Simulation summary

[GGA-PBE] Pb₂Bi (P6/mmm) (remark: doubtful): density of states within about 0.2 eV of the Fermi level = 0.713 states/eV per atom, mean Fermi velocity = 9.002 10⁵ m/s
[r²SCAN+D3(BJ)] trigonal Se (P3₂21), (0001) biaxial strain, ε_∥ = +2.4%, ε_⊥ = 0: electron effective mass = 0.24 m_e
[DFT-LDA] Sc₂InN₃ (Immm), uniaxial strain ε = -3% along [010]: electron effective mass = 0.41 m_e
[GGA-PBEsol] NaAuC₂N₂ (R3̄), at p = 10 GPa (remark: doubtful: the k-mesh, or the interpolation on it, may be too coarse): volume = 13 Å³/atom